DFT results

SiF3/Pt(111) / RPBE//rev-vdW-DF2 (remark: the same calculation in rev-vdW-DF2 missed its lab check) / formation energy w.r.t. HF(g) + SiH4(g) + H2(g): -4.24 eV
amorphous indium gallium zinc oxide (In:Ga:Zn = 2:3:1 in atomic ratio) with interstitial chlorine, at a site where it rests at charge -1 as a chloride ion, with Cl bonded to In at 2.57 Å, In at 2.65 Å, In at 2.76 Å, Fermi level at the conduction band minimum, against ½Cl2 / HISS (remark: a learned potential made the glass; not checked against measurements; one site in one model) / formation energy of the defect in the -1 charge state: -1.51 eV
CH3C/Rh(100) / RPBE//rev-vdW-DF2 (remark: the same calculation in rev-vdW-DF2 missed its lab check) / ΔEf [CH4(g)/H2(g) reference]: 1.50 eV
COOH/Ru(0001) precovered with dmpd at a density of 1.3 nm⁻², 1.59 nm² cell, dmpd: 2,4-dimethylpentadienyl / rev-vdW-DF2 (remark: this method missed its lab check on clean surfaces) / formation energy w.r.t. H2O(g) + CH4(g) + H2(g): 0.96 eV
CH2CH2OH on the (110) surface of molybdenum precovered with 10.7 CO species per nm², 1.12 nm² cell / r²SCAN+rVV10//rev-vdW-DF2 (remark: the same calculation in rev-vdW-DF2 missed its lab check on clean surfaces) / formation energy w.r.t. CH4(g) + H2O(g) + H2(g): 1.82 eV / weakening of adsorption relative to the clean surface (positive if weaker): 0.91 eV
interstitial O in non-crystalline Ga2O3, at a site where it rests at charge 0 as a peroxide ion, with O bonded to Ga at 1.93 Å, Ga at 1.95 Å, and O bonded to Ga at 1.93 Å, Fermi level at the conduction band minimum, against ½O2 / DFT-HSE06 (remark: a learned potential made the glass; not checked against measurements, and a related check on crystals missed; one site in one model; includes a lasting rearrangement of the glass) / formation energy of the defect in the -2 charge state: -2.18 eV
O-site F dopant in amorphous InGaZnO (In/Ga/Zn = 5/1/3), at an O site originally bonded to Ga at 1.92 Å, Zn at 2.14 Å, In at 2.26 Å, In at 2.28 Å, Fermi level at the conduction band minimum, against ½F2 and ½O2 / DD-PBE0 (remark: a learned potential made the glass; not checked against measurements; one site in one model) / formation energy of the defect in the +1 charge state: -0.74 eV
nitrogen on the oxygen site near the interface of a-Al2O3 on a-InGaZnO4, 6.6 Å into the amorphous InGaZnO4 from interface 2, at a site bonded to 2 Ga + 1 In + 1 Zn, Fermi level at the VBM of amorphous InGaZnO4, against N2 molecules and O2 molecules / HISS (remark: one site in one model; includes a wider rearrangement of the stack; not converged with the cell's size; an unsure charge correction; not checked against measurements) / formation energy, charge state +5: -8.77 eV / formation energy, charge state +4: -5.88 eV / formation energy, charge state +3: -2.63 eV
H at an O vacancy site in amorphous In Nb oxide with In and Nb in the atomic ratio 5:1, mean over sites, Fermi level at the conduction band minimum, against ½O2 and ½H2 / HISS (remark: a learned potential made the glass; not checked against measurements; single trapped electrons weren't searched, and may be lower in hybrids; some of its traps are shallow in r2SCAN, and may ionise in a larger cell) / formation energy of the defect in the -1 charge state: 4.59 eV
O-site F dopant in amorphous InGaZnO (In/Ga/Zn = 2/1/2), at an O site originally bonded to Ga at 1.78 Å, Ga at 1.91 Å, In at 2.15 Å, Fermi level at the conduction band minimum, against ½F2 and ½O2 / HISS (remark: a learned potential made the glass; not checked against measurements; one site in one model) / formation energy of the defect in the +1 charge state: -1.02 eV
vacant O site near the junction of SiO2 with the (110) surface of Si, 2.6 Å into the amorphous SiO2 from interface 2, at a site bonded to 2 Si, Fermi level at the VBM of Si, against O2 molecules / DFT-HSE06 (remark: one site in one model; the carrier is trapped on other atoms nearby; its rebonding leaves an atom further out short of a bond; not checked against measurements) / formation energy, charge state +1: 6.09 eV
SiHI2 adsorbed on Si-terminated Mo3Si(110) precovered with 17.7 Mo per nm², 1.35 nm² cell / r²SCAN+rVV10//rev-vdW-DF2 (remark: the same calculation in rev-vdW-DF2 missed its lab check on clean surfaces; an adsorbed state may be short-lived) / formation energy w.r.t. HI(g) + SiH4(g) + H2(g): -4.90 eV
interstitial-type O defect near the boundary of non-crystalline ZrO2 on non-crystalline Al2O3, 1.5 Å into the amorphous Al2O3 from interface 1, bonded to 1 Al + 3 Zr at charge +2, bonded to 3 Al + 1 Zr at charge -2, Fermi level at the VBM of amorphous ZrO2, against O2 molecules / DFT-HSE06 (remark: one site in one model; not checked against measurements) / formation energy, charge state 0: 0.48 eV
CHNH2 adsorbed on Al/Cu-terminated η2-CuAl(001) (axes b < c < a) / RPBE//rev-vdW-DF2 (remark: the same calculation in rev-vdW-DF2 missed its lab check) / formation energy w.r.t. CH4(g) + NH3(g) + H2(g): 1.58 eV
Cp adsorbed on Al-terminated Ni2Al3(10-11) / r²SCAN+rVV10//rev-vdW-DF2 (remark: the same calculation in rev-vdW-DF2 missed its lab check) / ΔEf [CH4(g)/H2(g) reference]: 5.03 eV
SiH3SiH2 adsorbed on the CH3O-precovered Si-terminated NbSi2(10-12) surface (7.8 CH3O/nm²), 1.53 nm² cell / RPBE//rev-vdW-DF2 (remark: the same calculation in rev-vdW-DF2 missed its lab check on clean surfaces; the surface itself rearranges; an adsorbed state may be short-lived) / ΔEf [SiH4(g)/H2(g) reference]: 1.95 eV
NH adsorbate on NiAl(100), Al-terminated / r²SCAN+rVV10//rev-vdW-DF2 (remark: the same calculation in rev-vdW-DF2 missed its lab check) / ΔEf [NH3(g)/H2(g) reference]: -0.86 eV
interstitially incorporated O close to where an amorphous SiO2 film meets a single layer of MoS2, 0.1 Å into the monolayer MoS2 from interface 1, bonded to 1 S at charge 0, bonded to 1 S at charge -2, Fermi level at the VBM of monolayer MoS2, against O2 molecules / HISS (remark: one site in one model; not checked against measurements) / formation energy, charge state 0: -0.58 eV
Zr(CH3)I3 on Al-terminated D0₂₃-ZrAl3(110) / optB88-vdW//rev-vdW-DF2 (remark: the same calculation in rev-vdW-DF2 missed its lab check) / E_f (vs. Zr(s), CH4(g), HI(g), H2(g)): -6.01 eV
OH adsorbed on the Ir(111) surface with 1.9 preadsorbed Cp ligands per nm², 1.61 nm² cell / r²SCAN+rVV10//rev-vdW-DF2 (remark: the same calculation in rev-vdW-DF2 missed its lab check on clean surfaces; the layer has a lower arrangement that the search missed) / ΔEf [H2O(g)/H2(g) reference]: 0.01 eV
O vacancy defect near the interface of an amorphous SiO2 film with a β-Ga2O3(010) substrate, 4.3 Å into the amorphous SiO2 from interface 1, at a site bonded to 2 Si, Fermi level at the VBM of β-Ga2O3, against O2 molecules / HISS (remark: one site in one model; a nearby site is lower; a lower state of another sort isn't counted; not converged with the cell's size; not checked against measurements) / formation energy, charge state +2: -0.46 eV
interstitial-type O defect near the interface of a monoclinic HfO2(001) layer on non-crystalline SiO2, 0.1 Å into the monoclinic HfO2 from interface 1, bonded to 1 O at charge +2, bonded to 2 Si at charge -2, Fermi level at the VBM of monoclinic HfO2, against O2 molecules / DFT-HSE06 (remark: one site in one model; includes a wider rearrangement of the stack; the defect moves or rebonds away from this site; not converged with the cell's size; not checked against measurements) / formation energy, charge state 0: 1.21 eV
CH2CC adsorbed on Al/Ru-terminated RuAl(110) / r²SCAN+rVV10//rev-vdW-DF2 (remark: the same calculation in rev-vdW-DF2 missed its lab check; the slab's lower magnetic state isn't used) / ΔEf [CH4(g)/H2(g) reference]: 3.77 eV
interstitial O near the interface of SiO2 on the polar faces of 4H-SiC, 0.6 Å into the amorphous SiO2 from interface 2, the C face, (000-1), of 4H-SiC against SiO2, bonded to 2 Si at charge 0, bonded to 2 Si at charge -2, Fermi level at the VBM of 4H-SiC, against O2 molecules / DFT-r2SCAN (remark: one site in one model; includes a wider rearrangement of the stack; its rebonding leaves an atom further out short of a bond; the defect moves or rebonds away from this site; not converged with the cell's size; not checked against measurements) / formation energy, charge state -2: 2.30 eV
Zn on Hf's site near the interface of amorphous HfO2 on amorphous InGaZn4O7, 2.5 Å into the amorphous HfO2 from interface 1, at a site bonded to 7 O, Fermi level at the VBM of amorphous InGaZn4O7, against hcp Zn and hcp Hf / DFT-HSE06 (remark: one site in one model; a hybrid's energy for a metal is a doubtful reference; not checked against measurements) / formation energy, charge state +1: 7.94 eV / formation energy, charge state 0: 9.19 eV / formation energy, charge state -1: 11.11 eV / formation energy, charge state -2: 12.63 eV
Ir(CO) on the Al/Ir-terminated (110) surface of IrAl at an initial Al(CH3) coverage of 6.8 nm⁻², 1.02 nm² cell / optB88-vdW//rev-vdW-DF2 (remark: the same calculation in rev-vdW-DF2 missed its lab check on clean surfaces) / E_f (vs. Ir(s), CH4(g), H2O(g), H2(g)): -0.38 eV / weakening of adsorption relative to the clean surface (positive if weaker): -2.27 eV
F interstitial in amorphous Ga-Zn-O (Ga:Zn = 5:1), at a site where it rests at charge -1 as a fluoride ion, with F bonded to Ga at 1.94 Å, Ga at 1.96 Å, Fermi level at the conduction band minimum, against ½F2 / HISS (remark: a learned potential made the glass; not checked against measurements; one site in one model) / formation energy of the defect in the -1 charge state: -4.30 eV
adsorbed Ni atom on the Si-terminated NiSi2(111) surface precovered with 5.2 Cl atoms/nm², 1.15 nm² cell / optB88-vdW//rev-vdW-DF2 (remark: the same calculation in rev-vdW-DF2 missed its lab check on clean surfaces) / ΔE_form vs. Ni(s): -0.44 eV / weakening of adsorption relative to the clean surface (positive if weaker): -0.21 eV
SiHCl2 adsorbed on Ni/Si-terminated NiSi(111) precovered with 8.6 CO per nm², 1.16 nm² cell / RPBE//rev-vdW-DF2 (remark: the same calculation in rev-vdW-DF2 missed its lab check on clean surfaces; the layer rearranges into a higher form than its reference, and a lower one may exist) / formation energy w.r.t. HCl(g) + SiH4(g) + H2(g): -0.28 eV / weakening of adsorption relative to the clean surface (positive if weaker): 1.61 eV
SiH2CH3 adsorbed on the PF3-precovered Si-terminated CoSi2(111) surface (1.8 PF3/nm²), 1.12 nm² cell / r²SCAN+rVV10//rev-vdW-DF2 (remark: the same calculation in rev-vdW-DF2 missed its lab check on clean surfaces) / formation energy w.r.t. CH4(g) + SiH4(g) + H2(g): -0.85 eV / weakening of adsorption relative to the clean surface (positive if weaker): -0.10 eV
interstitial H near the interface of SiO2 on relaxed Si0.25Ge0.75(001), 1.0 Å into the amorphous SiO2 from interface 2, bonded to 1 Ge + 1 Si at charge +1, bonded to 1 Si at charge -1, Fermi level at the VBM of Si0.25Ge0.75, against H2 molecules / DFT-r2SCAN (remark: one site in one model; its depth differs with its charge; not checked against measurements) / formation energy, charge state -1: 1.61 eV
interstitial H near the interface of HfO2/SiO2 on Si(110), 6.5 Å into the Si from interface 1, the upper (110) face of Si against SiO2, bonded to 2 Si at charge +1, bonded to 1 Si at charge -1, Fermi level at the VBM of Si, against H2 molecules / DFT-HSE06 (remark: one site in one model; not checked against measurements) / formation energy, charge state +1: 0.86 eV / formation energy, charge state 0: 1.84 eV / formation energy, charge state -1: 2.43 eV